Simulation summary

crystal & space group & case & method & remark & result \\
\hline
Ca2HfBiO6 & P-1 & on the lattice of Ba2HfBiO6 & DFT-LDA & - & mean density of states in a window of roughly ±0.2 eV centred on E_F 0.345 states/eV per atom \\
Sr3In2SnGe & Imm2 & in the Sr3Al2SnGe lattice & r2SCAN meta-GGA & - & mean density of states in a window of roughly ±0.2 eV centred on E_F 0.263 states/eV per atom \\
Cu4MnTe4 & I-42m & - & SCAN & - & mean density of states in a window of roughly ±0.2 eV centred on E_F 0.435 states/eV per atom; near-E_F spin polarization 28.85 %; largest atomic spin magnetic moment 4.023 μ_B \\
NbCr2Se5S & Cm & - & TM & - & mean density of states in a window of roughly ±0.2 eV centred on E_F 0.369 states/eV per atom; near-E_F spin polarization 39.13 %; largest atomic spin magnetic moment 2.644 μ_B \\
AlB2-type ZrB2 & P6/mmm & -1% uniaxial strain along [1-100] & r2SCAN meta-GGA & - & mean density of states in a window of roughly ±0.2 eV centred on E_F 0.102 states/eV per atom; energy relative to the unstrained structure 1.757 meV/atom; uniaxial stress σ (positive in tension) -5.590 GPa \\
Ba2Pt & R-3m & - & WC & - & mean density of states in a window of roughly ±0.2 eV centred on E_F 0.503 states/eV per atom; average v_F 4.328 10⁵ m/s \\
TiZrVTe6 & Cm & ε_biax = +0.8% in the (001) plane & r2SCAN meta-GGA & - & mean density of states in a window of roughly ±0.2 eV centred on E_F 0.365 states/eV per atom; near-E_F spin polarization 42.43 %; largest atomic spin magnetic moment 1.900 μ_B \\
palladium trifluoride (PdF3) & R-3c & ε_biax = +3.6% in the (10-10) plane & DFT (PBEsol) & - & mean density of states in a window of roughly ±0.2 eV centred on E_F 0.695 states/eV per atom; energy relative to the unstrained structure 6.662 meV/atom; avg. in-plane stress (+ = tension) 2.769 GPa \\
D019 V3Sn & - & ε_biax = -0.5% in the (0001) plane & SG4 & - & mean density of states in a window of roughly ±0.2 eV centred on E_F 1.359 states/eV per atom; energy relative to the unstrained structure 0.774 meV/atom; avg. in-plane stress (+ = tension) -1.469 GPa \\
PbZnTe2 & R-3m & - & r2SCAN meta-GGA & - & mean density of states in a window of roughly ±0.2 eV centred on E_F 0.111 states/eV per atom \\
FeNi3S4 & P-43m & - & DFT-LDA & - & mean density of states in a window of roughly ±0.2 eV centred on E_F 0.607 states/eV per atom; near-E_F spin polarization 46.03 %; largest atomic spin magnetic moment 0.567 μ_B \\
ScNb3C2P2 & P3m1 & +0.5% [1-100] uniaxial strain & r²SCAN+D3(BJ) & - & mean density of states in a window of roughly ±0.2 eV centred on E_F 0.221 states/eV per atom \\
CaFe2C2 & I4/mmm & at 2 GPa & r²SCAN+SOC & - & mean density of states in a window of roughly ±0.2 eV centred on E_F 0.499 states/eV per atom \\
TiNbPd8 & P4/m & - & optPBE-vdW & - & mean density of states in a window of roughly ±0.2 eV centred on E_F 0.890 states/eV per atom \\
Ni3Cu & I4/mmm & - & HSE12s & doubtful: the run may have ended in a false, metastable or unconverged electronic or spin state & mean density of states in a window of roughly ±0.2 eV centred on E_F 0.277 states/eV per atom; near-E_F spin polarization -20.54 %; largest atomic spin magnetic moment 1.039 μ_B \\
CrCoTe & Cmcm & at 4 GPa & optB86b-vdW & - & mean density of states in a window of roughly ±0.2 eV centred on E_F 0.569 states/eV per atom \\